DFT results

Task: estimate the rVV10 result for Pt3GaO8 in R-3m.
Answer: mean density of states in a window of roughly ±0.4 eV centred on EF 0.636 states/eV per atom

Task: estimate the DFT-PBEsol result for Co8Ga in I4/mmm (remark: without LO-TO splitting).
Answer: highest-frequency Γ mode without LO–TO splitting 289 cm^-1

Q: What does DFT-PBEsol give for RbSn2Br5 in I4/mcm?
A: The E_f is -1.2 eV atom⁻¹.

Task: estimate the DFT-HSE06 result for a neutral Ge vacancy (site 8 of 8) in Sn3Ge8Si in Cm (36-atom cell, from the pure elements) (remark: doubtful: it includes the strain energy of another functional's geometry).
Answer: energy of formation 1.9 eV

Q: What does PBEsol+DMFT give for the MnAl(1 0 1) surface in P4/mmm (8.5 Å film)?
A: The computed band gap is 0.0 eV.

Task: estimate the BEEF-vdW result for CsF2 in I4/mmm.
Answer: computed band gap 0.0 eV

Task: estimate the DFT-r2SCAN result for Cs at the K position (Cs(K)) (10-fold site) in K5PdO2Br in P4/mmm (1 in 20).
Answer: a 5.254 Å, unit-cell edge length c 9.293 Å, mean distance between the dopant and its 2 nearest neighbours 2.712 Å and relative change in mean atomic volume 1.855 %

Q: What does DFT-HSE06 give for a neutral Cu-on-Ni antisite (Cu(Ni)) in V2NiCu in P4/mmm (36-atom cell, from the pure elements) (remark: doubtful: it includes the strain energy of another functional's geometry)?
A: The energy of formation is 0.6 eV.

Task: estimate the DFT-r2SCAN result for Si at the Al position (Si(Al)) (next to 6 Al, 3 Co, 2 Rh and 3 Ru) in RuRhCoAl3 in P3m1 (1 in 18).
Answer: mean density of states in a window of roughly ±0.4 eV centred on EF 0.217 states/eV per atom

Task: estimate the DFT-PBEsol result for CdZn4Se2Te3 in R3m (remark: without LO-TO splitting).
Answer: highest-frequency Γ mode without LO–TO splitting 223 cm^-1

Task: estimate the SOGGA result for N substituting for O in MgCdZn2O4 in I-4 (1 in 16).
Answer: net spin magnetisation per cell 0.999 μB and highest spin magnetic moment among all atomic sites 0.410 μB

Q: What does DFT-PBEsol give for the K2NaSbO4(1 0 0) surface in I-4 (12.2 Å film)?
A: The specific surface energy is 0.3 J/m².

Q: What does optB88-vdW give for the neutral Ag vacancy (V(Ag)) (site 3 of 4) in Ag5Al7 in Pm (24-atom cell, Al-rich) (remark: doubtful: it includes the strain energy of another functional's geometry)?
A: The energy of formation is 0.3 eV.

Q: What does PET-OMat-S (machine-learned potential) give for Co2AgCu4 in R3m?
A: The E_f is 0.2 eV atom⁻¹.

Q: What does MS1 give for the (100) surface of HgZnS2 in Pmn21 (9.8 Å film)?
A: The IP is 5.9 eV.

Q: What does DFT-r2SCAN give for a 2D sheet of MnPtSe4 in C2/m (1 layer) (remark: not the ground state; doubtful: it includes the strain energy of another functional's geometry)?
A: The E_f is -0.5 eV atom⁻¹.

Q: What does r2SCAN+rVV10 give for the ordered NiGa0.8Al0.2(1 0 1) surface in P4/mmm (8.5 Å film)?
A: The specific surface energy is 2.3 J/m².

Q: What does PET-OMat-S (machine-learned potential) give for ordered ScCu2Al0.5Ga2.5 in Cmmm?
A: The GH is 52.88 GPa, the VRH-averaged elastic modulus E is 133.6 GPa, the maximum phonon frequency at Γ (simulation cell) is 400.4 cm^-1, the Voigt-Reuss-Hill Poisson ratio ν_VRH is 0.264, the longitudinal sound speed in the polycrystalline material is 5.120 km s⁻¹ and the speed of sound (shear waves, polycrystal) is 2.901 km s⁻¹.

Task: estimate the HISS result for Pb7SSe4Te2 in I4mm.
Answer: computed width of the largest electronic gap close to EF 0.883 eV and computed energy separation between the highest filled and lowest empty states 0.883 eV

Q: What does PET-OMat-S (machine-learned potential) give for the SrPtGe3(1 0 0) surface in I4mm (9.0 Å film)?
A: The specific surface energy is 0.7 J/m².

Q: What does DFT-HSE06 give for BaOsRhP2 in I-4m2?
A: The computed band gap is 0.0 eV.

Q: What does DFT-HSE06 give for the (100) surface of Ti5Au2Al in I4/mmm (10.0 Å film)?
A: The mean density of states in a window of roughly ±0.2 eV centred on EF is 0.604 states/eV per atom.

Task: estimate the DFT (LDA) result for a sheet of HfTaTi2Se8 in C2/m (1 layer).
Answer: mean density of states in a window of roughly ±0.2 eV centred on EF 0.449 states/eV per atom

Task: estimate the DFT-r2SCAN result for W substituting for Pt in orthorhombic PtSi in Pnma (1 in 16).
Answer: mean density of states in a window of roughly ±0.4 eV centred on EF 0.233 states/eV per atom

Q: What does DFT-r2SCAN give for Sr at the Sc position (Sr(Sc)) in Sc4C3 in I-43d (1 in 16)?
A: The a is 7.310 Å, the mean distance between the dopant and its 3 nearest neighbours is 2.553 Å and the relative change in mean atomic volume is 3.826 %.

Task: estimate the HSE06+D3 result for InSbSe in Pm.
Answer: a 6.848 Å, lattice constant b 4.066 Å, unit-cell edge length c 7.688 Å, ρ 5.133 g/cm3, mean nearest-neighbour distance 2.698 Å and mean nearest-neighbour (NN) distance of selenium for a coordination number of 3 2.643 Å

Task: estimate the DFT-HSE06 result for the (11-20) surface of MoAlN2 in P3m1 (4.5 Å film).
Answer: mean density of states in a window of roughly ±0.2 eV centred on EF 0.160 states/eV per atom

Q: What does N12 give for the YTaN2(10-10) surface in R-3m (3.7 Å film) (remark: doubtful)?
A: The mean density of states in a window of roughly ±0.2 eV centred on EF is 0.390 states/eV per atom.

Task: estimate the DFT-HSE06 result for the (100) surface of Mg2Pd in I4/mcm (9.5 Å film).
Answer: E_vac − EF 3.3 eV

Q: What does DFT-HSE06 give for the (110) surface of Ru3B in Cmcm (10.6 Å film)?
A: The computed band gap is 0.0 eV.

Q: What does BLYP give for the Y3Sb2Te(11-20) surface in P-3m1 (8.6 Å film) (remark: doubtful: it includes the strain energy of another functional's geometry)?
A: The specific surface energy is 0.8 J/m².

Task: estimate the DFT-HSE06 result for the TaPd2(1 0 0) surface in Immm (7.1 Å film).
Answer: computed band gap 0.0 eV